formula; case; method; remark; zinc-67 quadrupolar coupling C_Q [MHz]
amorphous InGaZnO4 (cooled at 270 K/ps); "Zn atom (bonded to 4 O; 3.93 Å from the defect) (the higher in coupling of 2 such) at an O vacancy holding one H (charge +1; as H on metal; the missing O was bonded to 1 In, 1 Ga and 2 Zn; nearest metals Zn at 1.6 Å, In at 2.2 Å, Zn at 2.6 Å, Ga at 3.1 Å and In at 3.4 Å)"; HSE06 on r2SCAN geometries; "such values missed their lab check; a learned potential made the glass; includes a lasting rearrangement of the glass"; 33.8